Calculations on the reaction CF3C(O)2CHC(CF3)O* + O* → CF3C(O)2CC(CF3)O* + OH* on Ir(100) with optB88-vdW//rev-vdW-DF2 (remark: not checked against measurements) yield a reaction energy for separately adsorbed reactants and products of -0.16 eV.